adsorbed H2O on the Al-terminated γ-TiAl(110) surface; detailed balance with unit sticking on r²SCAN+rVV10//rev-vdW-DF2 (remark: the same calculation in rev-vdW-DF2 missed its lab check on binding energies; the slab's lower magnetic state isn't used); log₁₀ of the desorption rate coefficient in s⁻¹ at 200 °C: 8.4; log₁₀ of the desorption rate coefficient in s⁻¹ at 300 °C: 9.4; log₁₀ of the desorption rate coefficient in s⁻¹ at 400 °C: 10.1
bromine-assisted abstraction N2H4* + Br* → NH2NH* + HBr* on Mo(110) precovered with 3.6 Br per nm², periodic surface cell of 1.12 square nanometres; optB88-vdW//rev-vdW-DF2 (remark: the same calculation in rev-vdW-DF2 missed its lab check on clean surfaces' barriers; the clean surface's value is doubtful); change in transition-state energy from the clean surface, with both energies relative to the gas: 0.32 eV
the reactant complex of the gas-phase reaction HfI4 + Si(O)(OSiH3)2 → Hf(OSiI(OSiH3)2)I3, singlet; second reactant: a molecular model of a silanone, which is an Si=O; surface modeled: silica; ωB97X-D3(BJ); MBO of the extra Hf–O bond between the two reactants: 0.47; sum of Hirshfeld charges on the atoms of the first reactant: 0.17 e
β-silicon nitride, Ag_i center, spin-polarized, total moment 1 μB at charge state -2 and 0 μB at charge state -3; HSE06 (remark: one charge is never the lowest (negative U); such values missed their lab check); lattice relaxation energy in charge state -2, starting from the relaxed structure of charge state -3: 0.77 eV; HR factor, q = -2, starting at the q = -3 geometry: 12; effective mode energy in charge state -2, one-dimensional -2/-3 configuration coordinate: 56 meV; lattice relaxation energy in charge state -3, starting from the relaxed structure of charge state -2: 0.78 eV; HR factor, q = -3, starting at the q = -2 geometry: 11; effective mode energy in charge state -3, one-dimensional -2/-3 configuration coordinate: 60 meV
an isolated pair of neutral S atoms, lowest electronic state found, head-on collision, by centre-of-mass energy; scalar-relativistic MP2 (remark: not checked against measurements); internuclear separation at closest approach for E = 1000 eV: 0.4286 angstrom; internuclear separation at closest approach for E = 3000 eV: 0.2636 angstrom
gas-phase reaction Al(NMe2)2(OH) → Al(NMe2)2 + OH; PBE0-D3(BJ); length of the Al-O bond to the dissociating ligand before dissociation: 1.701 angstrom; Σ(Wiberg-Mayer bond orders) to the leaving ligand: 0.79; relaxed force constant (1/compliance constant) of the scissile bond: 385 N/m; q_Bader(leaving ligand) in the reactant: -0.85 e; unrelaxed electronic dissociation energy: 529 kJ/mol
carbon (P6_3/mmc, hexagonal), graphite-like structure, [2-1-10] tensile loading, zero lateral and shear stresses; r²SCAN+rVV10; minimum phonon frequency over q-points commensurate with a small supercell at a tensile strain of 22.5% (excluding acoustic modes at Γ, imaginary given as negative): 1.50 THz
reaction TiF4* + AlH2* → AlH2F* + TiF3* on the Al-terminated Al3Ti(110) surface; rev-vdW-DF2 (remark: this method missed its lab check; the saddle has no imaginary mode on a rigid slab); transition-state energy relative to the separately adsorbed reactants: 0.55 eV
[Zn(C2H3N4)(H2O)5]+ in aqueous media, octahedral, singlet, ligand bound by 1 ring N; ligand, in any protonation state: 3-amino-1,2,4-triazole; B3LYP-D4/C-PCM with no outer waters; highest harmonic vibrational frequency: 3832 1/cm
amorphous ternary oxide containing indium and zinc in a mole ratio of 2 to 1, In atom (bonded to 6 O; 3.86 Å from the defect) at interstitial H (charge +1; as a hydroxyl; nearest metals Zn at 2.3 Å, In at 2.6 Å, In at 2.6 Å, Zn at 2.6 Å and In at 2.9 Å); HSE06 on r²SCAN geometries (remark: such values missed their lab check, which had only other elements; a learned potential made the glass); QCC C_Q for In-115: -198 MHz
electron-induced ion-pair dissociation of gaseous InO2 into O⁻ and a weakly bound InO⁺ complex; ωB97M-V//ωB97X-D3(BJ) (remark: not checked against measurements); thermochemical onset at 0 K: 9.68 eV
gas-phase reaction [Pb(NMe2)2]2 → 2 Pb(NMe2)2; ωB97M-V//PBE0-D3(BJ) (remark: not checked against measurements); reaction enthalpy for dissociation at 298 K: 148.8 kJ/mol; Gibbs energy change on reaction at 298 K and 1 bar: 86 kJ/mol; Gibbs energy change on reaction at 500 K and 1 bar: 43 kJ/mol; Gibbs energy change on reaction at 700 K and 1 bar: 0.0 kJ/mol
InGaZnO4 (amorphous, quench rate = 3 K/ps), O atom (bonded to 2 In, 1 Ga and 1 Zn; 3.19 Å from the defect) at interstitial H (charge +1; as a hydroxyl; nearest metals Ga at 2.3 Å, Ga at 2.4 Å, In at 2.6 Å, Ga at 3.0 Å and Ga at 3.0 Å); LAK on r²SCAN geometries (remark: such values missed their lab check; a learned potential made the glass); ¹⁷O NMR quadrupolar coupling parameter C_Q: 2.76 MHz
polar Pca2₁ phase of ZrO2 with 3.12 cat.% Sr and compensating vacancies on 1.56% of O sites, (111) epitaxial film, biaxial strain of -1%, alloy modelled by one Zr31SrO63 SQS, spatially uniform switching by oxygen transit through the metal planes, via Pbcm; PBEsol (remark: the same calculation in r2SCAN+rVV10 missed its lab check; real films switch at far lower fields); intrinsic E_c from the steepest slope of the path (forward): 15.6 MV/cm; intrinsic coercive field from max. dE/dP along the path, backward switching: 15.1 MV/cm
zinc blende Al0.75Sc0.25N with O on 12.5% of the anion sites and compensating vacancies on 4.17% of the cation sites, stress-free, one quasi-random Al34Sc12N42O6 cell; r²SCAN+rVV10 (remark: not checked against measurements); relative energy (wurtzite phase = 0): 112.5 meV per formula unit
intermediate formed during F⁻-induced Sn–O scission of the SnO2 model cluster Sn(OH)3-OSn(OH)3 in water, 2 further explicit waters, etchant at 1 mol/L, a path on which the metal first binds the new group; at this point: with the bond whole and a new group other than water on the metal; ωB97M-V/SMD//B3LYP-D4; Sn-O Wiberg bond order (bond to the leaving group): 0.39; partial charge on the central Sn from IAO population analysis: 1.98 e; IAO-derived partial atomic charge on the O being displaced: -0.87 e; Wiberg bond order of the new Sn–F bond: 0.44
Ru(PhEt)(chd) adsorbed on Ru(0001) precovered with 10.1 H per nm², 1.59 nm² cell, PhEt: ethylbenzene, chd: 1,3-cyclohexadiene; optB88-vdW//rev-vdW-DF2 (remark: the same calculation in rev-vdW-DF2 missed its lab check on clean surfaces; the search may have missed a lower arrangement of the layer); binding energy to the surface (negative if bound): -1.52 eV; adsorption energy difference from the bare surface (positive if weaker): 0.32 eV
SiC (P63mc), 4H polytype, in biaxial tension in (11-20), equal strains in the plane, free along its normal; r2SCAN; lowest phonon frequency at 14% biaxial strain (small-supercell wavevectors, translational modes excluded, negative if imaginary): 5.30 THz
amorphous phase of In-Ga-Zn-O with 5:1:6 cation stoichiometry, O atom (bonded to 1 In and 3 Zn; 2.84 Å from the defect) at interstitial H (charge -1; as a hydroxyl; nearest metals Zn at 2.3 Å, Zn at 2.3 Å, Zn at 2.5 Å, In at 2.6 Å and Ga at 2.7 Å); LAK on r²SCAN geometries (remark: such values missed their lab check; a learned potential made the glass; it may ionize in a larger cell; metals trap two of the electrons, and in HSE06 such forms are almost never as stable as charge +1; includes a lasting rearrangement of the glass; the sign means little, as η is near 1); ¹⁷O NMR quadrupolar coupling parameter C_Q: 1.82 MHz
wurtzite aluminum nitride (P6_3mc, hexagonal), C_i center, net magnetization 1 μB (q = -1), 0 μB (q = -2), metastable geometry for q = -1; HSE06 (remark: such values missed their lab check); free-to-bound emission linewidth at 0 K (hole capture in charge state -2): 0.61 eV
copper (Fm-3m, cubic), migration of the F interstitial, path: the lowest for long-range travel; r2SCAN (remark: the same calculation in PBEsol missed its lab check); pressure derivative of the migration barrier, dE_m/dP: 0.0 Å^3; lowest slope of migration energy vs. tensile biaxial strain in the (111) plane among hop orientations: -75 meV/%; dE_m/dε for in-plane biaxial strain, (111) plane (ε > 0 in tension, max. over orientations): 24 meV/%; change in migration barrier per unit tensile strain, uniaxial stress along [100]: 0 meV/%
bare Co(0001), reaction Hf(NMe2)4 → Hf(NMe2)3* + NMe2* (Hf(NMe2)4 = tetrakis(dimethylamido)hafnium) at a full inhibitor layer of acetylacetone (enol) (bound by Hacac → C5H7O2* + ½ H2; 2.7 per nm²), less one molecule per cell,, 1.47 nm² cell; rev-vdW-DF2//r²SCAN+rVV10 (remark: not checked against measurements; an unconfirmed saddle; the inhibitors move aside, over an unknown barrier); transition-state energy relative to the separated reactants: -0.12 eV; ΔE‡ (from the adsorbed state): 0.26 eV
reaction Cu(iPr-amd)* + H* → Cu* + HiPr-amd* on Al-terminated θ-CuAl2(001), HiPr-amd: N,N'-diisopropylacetamidine, iPr-amd: N,N'-diisopropylacetamidinate; optB88-vdW//rev-vdW-DF2 (remark: the same calculation in rev-vdW-DF2 missed its lab check; the saddle is only one stage's, and another may be higher; DFT didn't follow the whole path); transition-state energy relative to the separately adsorbed reactants: 1.51 eV
α-quartz SiO2 (P3221), B on Si's site next to B on Si's site, charge -1, C1 symmetry; r2SCAN; avg. B–O separation (3 O neighbours, B of the defect nearer to its closest O): 1.441 angstrom; ⟨d(B–O)⟩ (3 neighbors, defect B with the larger minimum B–O distance): 1.445 angstrom; net integrated spin magnetization: 1 μ_B